DFT results

V₄CrRh in P4/nmm, tetragonal
functional: DFT-r2SCAN
volume: 13.1 Å³/atom